{"formula": "SnCSi2Se8", "sg": "P3m1", "xc": "SevenNet-l3i5 (machine-learned potential)", "ΔE_f [eV/atom]": 0.25}
{"formula": "MoS₂TaTe₂", "sg": "P3m1", "case": "+2.4% biaxial (0001) strain at constant perpendicular cell length", "xc": "PBE+D3(BJ)", "nearest-neighbor distance averaged over all atoms [Å]": 2.563, "min. Mo–1NN distance [Å]": 2.452, "d_max from Mo to its first coordination shell [Å]": 2.735}
{"formula": "CuNbO₃", "sg": "R3̄c", "xc": "DFT (PBE)", "remark": "doubtful", "directionally averaged hole effective mass (harmonic mean) [m0]": 2.344}
{"formula": "O₄TiV", "sg": "Pmmm", "case": "-1.5% (001) biaxial strain", "xc": "DFT (PBE)", "d_max from Ti to its first coordination shell [Å]": 2.012, "out-of-plane strain normal to (001) [%]": 0.545}
{"formula": "GeO₈Si₂Sn", "sg": "P3", "case": "at 2 gigapascals", "xc": "DFT (r2SCAN)", "volume per atom [Å³/atom]": 17.2}
{"formula": "MoS₂Se₂W", "sg": "P6̄m2", "xc": "PBEsol+D3(BJ)-ATM", "remark": "doubtful", "static dielectric constant κ": 14.0}
{"formula": "Al₂Ir", "sg": "P4/mmm", "case": "+1.5% [110] uniaxial strain", "xc": "RPBE", "calculated E_g [eV]": 0.00}
{"formula": "As₄Ga₅P", "sg": "I4̄", "xc": "DFT (LDA)", "m_e* [m0]": 0.05}
{"formula": "GeLi₂S₄Sr", "sg": "I4̄2m", "case": "+0.8% (001) biaxial strain", "xc": "PBE+D3", "calculated E_g [eV]": 2.13, "measured": "unstrained GeLi2S4Sr (tetragonal, I-42m): band gap 3.75 eV"}
{"formula": "B2 MgAu", "sg": "Pm-3m", "xc": "DFT (r2SCAN)", "density ρ [g/cc]": 10.53, "nearest-neighbor distance averaged over all atoms [Å]": 2.830, "cell parameter a [Å]": 3.268, "average nearest-neighbor distance at the 8-coordinate Mg site [Å]": 2.830, "measured": "a = 3.259 Å (CsCl type)"}
{"formula": "Bi₂Mn₂O₃Se₂", "sg": "I4/mmm", "xc": "DFT (PBE)", "remark": "not the ground state", "volume per atom [Å³/atom]": 17.4}
{"formula": "C₂LiO₆V", "sg": "R3̄", "xc": "DFT (r2SCAN)", "largest local spin magnetic moment μ_spin [Bohr magnetons]": 1.880}